| Compound | Symmetry | Method | Conduction-band effective mass [m_e] |
|---|---|---|---|
| Fr2SbAs2 | C2/m | LAK | 0.48 |